Computed values

When Cl substituting for S in KNa2PO3S [Cm] (1 in 4) is calculated with DFT-r2SCAN, the net spin magnetisation per cell is 1 μ_B and the largest atomic spin magnetic moment is 0.143 μ_B. When the neutral $\mathrm{V_{Mn}}$ defect in Cl4 Cs2 F2 Mn1 [I4/mmm, #139] (cell size N$_{atoms}$ = 36) is calculated with r2SCAN+rVV10, the net spin magnetisation per cell is 13 μ_B and the largest atomic spin magnetic moment is 2.675 μ_B. When the neutral $\mathrm{V_{P}}$ defect (next to 4 Ga) in Al1 Ga3 P3 Sb1 [R3m, #160] (cell size N$_{atoms}$ = 32) is calculated with B3PW91 (remark: doubtful), the net spin magnetisation per cell is 0.500 μ_B and the largest atomic spin magnetic moment is 0.128 μ_B. We ran PBEsol+U on the $\mathrm{P_{O}}$ defect (2-fold site) in alpha-V$_2$O$_5$ (P doping level: 5%) and found that its net spin magnetisation per cell is 3 μ_B and its largest atomic spin magnetic moment is 1.189 μ_B. We ran v2-sregTM on the $\mathrm{C_{O}}$ defect (4-fold site) in high-pressure clinoenstatite (MgSiO$_3$) [C2/c, #15] (C doping level: 4.17%) and found that its net spin magnetisation per cell is 2.034 μ_B and its largest atomic spin magnetic moment is 0.796 μ_B. We ran r2SCAN+rVV10 on the $\mathrm{H_{O}}$ defect (site 3 of 4) in Nb1 O5 V1 [Pnma, #62] (1 out of 20) (remark: doubtful: the moment doesn't fit the electron count, so bands are partly filled on this k-mesh) and found that its net spin magnetisation per cell is 0.833 μ_B and its largest atomic spin magnetic moment is 0.173 μ_B. We ran DFT-r2SCAN on Sb substituting for Ca in Ca4Al6O13 [I-43m] (1 in 8) and found that its net spin magnetisation per cell is 1 μ_B and its largest atomic spin magnetic moment is 0.233 μ_B. We ran ωB97X on the $\mathrm{As_{S}}$ defect (site 5 of 8) in Cd4 Mg1 S8 Zn3 [P3m1, #156] (1 out of 24) (remark: doubtful: a missing or small moment may come from starting with too little spin, or none) and found that its net spin magnetisation per cell is 0.000 μ_B and its largest atomic spin magnetic moment is 0.000 μ_B. When a neutral Ar interstitial in MnNiSe2 [P-3m1] (36-atom cell) is calculated with DFT-r2SCAN (remark: doubtful: the cells may be in different spin or electronic states, so their differences needn't come from the stated change), the net spin magnetisation per cell is 34.64 μ_B. We ran DFT-r2SCAN on the $\mathrm{S_{Br}}$ defect (next to 2 Tl) in Br5 Cs2 Tl3 [C2/m, #12] (1 out of 15) and found that its net spin magnetisation per cell is 1 μ_B and its largest atomic spin magnetic moment is 0.428 μ_B. When the neutral $\mathrm{V_{Cd}}$ defect in Cd1 Mg2 Se4 Zn1 [P3m1, #156] (cell size N$_{atoms}$ = 32) is calculated with r2SCAN+rVV10 (remark: doubtful), the net spin magnetisation per cell is 0.117 μ_B and the largest atomic spin magnetic moment is 0.044 μ_B. When the $\mathrm{Bi_{Mn}}$ defect in Mn1 Se4 Yb2 [I4$_1$/amd, #141] (1 out of 4) is calculated with DFT-HSE06 (remark: 4f moments left out), the net spin magnetisation per cell is 14.88 μ_B and the largest atomic spin magnetic moment is 4.445 μ_B. We ran DFT-r2SCAN on the $\mathrm{Mn_{Cd}}$ defect in C1 Cd1 N2 [R-3m, #166] (Mn doping level: 6.25%) and found that its net spin magnetisation per cell is 5 μ_B and its largest atomic spin magnetic moment is 4.411 μ_B. We ran DFT-HSE06 on Er replacing In in 3R-copper indium oxide (on 1 of 7 sublattice sites) and found that its net spin magnetisation per cell is 3 μ_B and its largest atomic spin magnetic moment is 2.951 μ_B. We ran DFT-r2SCAN on the $\mathrm{Te_{Br}}$ defect (2-fold site) in Br3 K1 [R-3m, #166] (1 out of 24) and found that its net spin magnetisation per cell is 1 μ_B and its largest atomic spin magnetic moment is 0.512 μ_B. We ran optB86b-vdW on the $\mathrm{Si_{P}}$ defect (next to 2 Al and 2 B) in Al3 B2 Ga1 P6 [C2, #5] (1 out of 18) (remark: doubtful: the moment doesn't fit the electron count, so bands are partly filled on this k-mesh) and found that its net spin magnetisation per cell is 0.900 μ_B and its largest atomic spin magnetic moment is 0.125 μ_B. We ran DFT (LDA) on the neutral $\mathrm{V_{La}}$ defect in Cl2 F2 La2 Se1 [R-3m, #166] (cell size N$_{atoms}$ = 28) (remark: doubtful: the cell, or its vacuum, may be too small for this result) and found that its net spin magnetisation per cell is 1 μ_B and its largest atomic spin magnetic moment is 0.677 μ_B. When the $\mathrm{S_{O}}$ defect (site 3 of 4) in mullite-type Bi$_2$Fe$_4$O$_9$ (1 out of 18) is calculated with DFT-r2SCAN (remark: not the ground state), the net spin magnetisation per cell is 40 μ_B and the largest atomic spin magnetic moment is 4.071 μ_B. When the $\mathrm{Ni_{Zn}}$ defect in zincblende ZnSe [F-43m, #216] (Ni doping level: 25%) is calculated with r2SCANh, the net spin magnetisation per cell is 2 μ_B. We ran GAM on the $\mathrm{P_{O}}$ defect (site 1 of 3) in theta-Al$_2$O$_3$ (1 out of 36) and found that its net spin magnetisation per cell is 1 μ_B and its largest atomic spin magnetic moment is 0.310 μ_B. We ran r2SCAN+rVV10 on the neutral $\mathrm{V_{S}}$ defect (site 3 of 7) in Hf3 S7 Se1 Ti1 [Cm, #8] (cell size N$_{atoms}$ = 36) and found that its net spin magnetisation per cell is 2 μ_B and its largest atomic spin magnetic moment is 0.591 μ_B. We ran DFT-PBEsol on the neutral $\mathrm{H_{i}}$ defect in Ba1 F5 Ti1 [C2/c, #15] (cell size N$_{atoms}$ = 42) and found that its net spin magnetisation per cell is 5 μ_B and its largest atomic spin magnetic moment is 0.687 μ_B. We ran MS1 on the $\mathrm{F_{O}}$ defect in O6 Ru2 Sr1 [P-31m, #162] (1 out of 18) and found that its net spin magnetisation per cell is 3 μ_B and its largest atomic spin magnetic moment is 1.787 μ_B. When Cd substituting for Si (site 3 of 4) in 8H-SiC [P63mc] (3.12% Cd) is calculated with DFT (LDA) (remark: doubtful: the moment doesn't fit the electron count, so bands are partly filled on this k-mesh), the net spin magnetisation per cell is 0.625 μ_B and the largest atomic spin magnetic moment is 0.081 μ_B.